First-principles data

At the RPBE//rev-vdW-DF2 level, the dissociation step H2(a) → 2 H(a) over Mo(110) with an adlayer of 2.7 N(CH3)2 per nm² (1.12 nm² cell) (remark: the top lies below the separated reactants or products) shows an Ea,rev (from separately adsorbed products) of 1.05 eV, a transition-state energy referenced to the vapor-phase reactant of -0.22 eV and a ΔΔE_TS (covered − clean, each vs. gas phase) of -0.08 eV. At the r²SCAN+rVV10//rev-vdW-DF2 level, the dissociation of adsorbed MoO2Br2 into adsorbed MoO2Br and Br on O-covered, Si-terminated tetragonal MoSi2(112) (12.1 O nm⁻²) (1.24 nm² cell) (remark: the same calculation in rev-vdW-DF2 missed its lab check on clean surfaces' barriers; the surface itself rearranges; the layer has a lower arrangement that the search missed; the layer rearranges into a higher form than its reference, and a lower one may exist; may include a further rebuilding of the surface) shows an Ea,rev (from separately adsorbed products) of 1.46 eV. At the RPBE//rev-vdW-DF2 level, F transfer to the surface (TiF4* → TiF3* + F*) on the Si-terminated C54-TiSi2(111) slab with a preadsorbed Si adlayer of 8.8 atoms nm⁻² (1.36 nm² cell) (remark: DFT didn't follow the whole path; the saddle is mainly another motion than the bond's breaking) shows an Ea,rev (from separately adsorbed products) of 0.59 eV, a transition-state energy referenced to the vapor-phase reactant of 0.93 eV and a ΔΔE_TS (covered − clean, each vs. gas phase) of 0.26 eV. According to r²SCAN+rVV10//rev-vdW-DF2, BCl2(ads) → BCl(ads) + Cl(ads) on Ru(0001) at a B precoverage of 23.6 nm⁻² (1.02 nm² cell) (remark: the same calculation in rev-vdW-DF2 missed its lab check on clean surfaces' barriers; the surface itself rearranges; the layer has a lower arrangement that the search missed; the barrier may be too high, as the path starts above the reactants' lowest state; the layer rearranges into a lower form than its reference; the search may have missed a lower arrangement of the layer) has an Ea,rev (from separately adsorbed products) of 1.22 eV. According to RPBE//rev-vdW-DF2, the reaction CCH2CH2CCCHCHC* → CCH2CH2C* + CCHCHC* on Ir(111) precovered with 5.8 O per nm² (1.03 nm² cell) (remark: the barrier may be too high, as the path starts above the reactants' lowest state; the layer rearranges into a higher form than its reference, and a lower one may exist) has an Ea,rev (from separately adsorbed products) of 1.58 eV and a ΔΔE_TS (covered − clean, each vs. gas phase) of 1.74 eV. According to RPBE//rev-vdW-DF2, the decomposition of surface-bound HCOOH to surface-bound HCOO and H on Rh(111) with 9.9 coadsorbed CO per nm² (1.01 nm² cell) (remark: the barrier may be too high, as the path starts above the reactants' lowest state) has an Ea,rev (from separately adsorbed products) of 0.54 eV.